Computed values

Compound & Space group & Case & Functional & Electron affinity [eV] \\
\hline
CsBr3 & Pnma & (001) surface plane, d_slab = 14.3 Å & r2SCAN & 4.15 \\
Cd4HgTe5 & I-4m2 & (100) surface plane, d_slab = 9.2 Å & HSE12s & 3.80 \\